{"formula": "C6H12N2PdS4", "sg": "#2", "case": "at 6 GPa", "xc": "rVV10", "theoretical bandgap energy [eV]": 1.76}
{"formula": "La2YBiO4Te2", "sg": "#38", "xc": "HSE12", "theoretical bandgap energy [eV]": 1.96}
{"formula": "tantalum(IV) carbide", "sg": "#189", "case": "on the lattice of TaN", "xc": "rev-vdW-DF2", "theoretical bandgap energy [eV]": 0.00}
{"formula": "V5PtC2 (vanadium platinum carbide)", "sg": "#71", "xc": "HSE06", "theoretical bandgap energy [eV]": 0.00}
{"formula": "Sc-Pt-Ga compound ScPt2Ga7", "sg": "#139", "xc": "AM05", "theoretical bandgap energy [eV]": 0.00}
{"formula": "SnSeTe", "sg": "I212121", "xc": "evGW@r2SCAN", "theoretical bandgap energy [eV]": 2.36}
{"formula": "Rh-Zn-Pd-Bi compound Rh2ZnPdBi8", "sg": "#69", "xc": "HSE06", "theoretical bandgap energy [eV]": 0.00}
{"formula": "MgCu2SiSSe3", "sg": "Cm", "case": "Cm order with 67% unlike pairs", "xc": "HSE06", "theoretical bandgap energy [eV]": 2.22}